DFT results

- HfO$_{2}$ (Pca2₁), (101) orientation, 0% biaxial strain, uniform P reversal, SA pathway (O across the cation planes) via Pbcm: r2SCAN+rVV10 (remark: not checked against measurements) switching barrier 173.2 meV per formula unit, spontaneous polarization (half the charge switched along c) 68.1 μC/cm², spontaneous polarization (normal to the film) 49.0 μC/cm²